Task: estimate the HSE06+D3 result for tetragonal CHN (at p = 1 GPa).
Answer: lowest ω_opt(Γ) (< 0 if imaginary) 233.2 cm-1

Q: What does MACE-MPA-0+D3(BJ) (machine-learned potential) give for rhombohedral C4H6N4O4 (R-3, #148) (remark: doubtful: it relaxed to a cell whose proportions differ from the given one's by over 8%)?
A: The lowest ω_opt(Γ) (< 0 if imaginary) is 44.05 cm-1.

Task: estimate the MACE-MPA-0 (machine-learned potential) result for rhombohedral Mn2Fe3GaS8 (R-3m, #166).
Answer: lowest ω_opt(Γ) (< 0 if imaginary) 82.61 cm-1

Task: estimate the SevenNet-0 (machine-learned potential) result for orthorhombic Ag5Pt5Sn2 (Pmmm, #47).
Answer: lowest ω_opt(Γ) (< 0 if imaginary) 32.90 cm-1

Task: estimate the vdW-DF3-opt1 result for cubic MoRu2Zn (Fm-3m, #225).
Answer: lowest ω_opt(Γ) (< 0 if imaginary) 143.1 cm-1

Task: estimate the PET-OMat-S (machine-learned potential) result for pyrochlore Sc2Si2O7 (Fd-3m, #227).
Answer: lowest ω_opt(Γ) (< 0 if imaginary) -53.16 cm-1

Task: estimate the GGA-PBEsol result for rhombohedral Pb2IrBiO6 (R-3, #148).
Answer: lowest ω_opt(Γ) (< 0 if imaginary) 82.16 cm-1

Q: What does Stillinger-Weber (force field) give for Cd3Zn2Te5 (I-4m2)?
A: The lowest ω_opt(Γ) (< 0 if imaginary) is 37.10 cm-1.

Q: What does PET-OMat-S (machine-learned potential) give for cubic NaCaTlSi (F-43m, #216)?
A: The lowest ω_opt(Γ) (< 0 if imaginary) is 33.42 cm-1.

Q: What does GGA-PBEsol give for tetragonal NbFe2Ni5 (I4/mmm, #139)?
A: The lowest ω_opt(Γ) (< 0 if imaginary) is 104.0 cm-1.

Q: What does PET-MAD-S 1.6 (machine-learned potential) give for rhombohedral Na5H4F (R-3m, #166)?
A: The lowest ω_opt(Γ) (< 0 if imaginary) is 75.43 cm-1.

Q: What does MACE-MPA-0 (machine-learned potential) give for HfNb5WN7 (I4mm)?
A: The lowest ω_opt(Γ) (< 0 if imaginary) is 49.03 cm-1.

Task: estimate the LDA result for NaNCO (R3m) (at 8 GPa).
Answer: lowest ω_opt(Γ) (< 0 if imaginary) 182.4 cm-1

Task: estimate the MACE-MPA-0 (machine-learned potential) result for orthorhombic MoIrCo5Al (Amm2, #38).
Answer: lowest ω_opt(Γ) (< 0 if imaginary) 93.40 cm-1

Task: estimate the GGA-PBEsol result for Sc4IrCo (P4/mmm).
Answer: lowest ω_opt(Γ) (< 0 if imaginary) 55.72 cm-1

Q: What does PET-OMat-S (machine-learned potential) give for ScCuHf2N4 (Cmcm)?
A: The lowest ω_opt(Γ) (< 0 if imaginary) is -110.0 cm-1.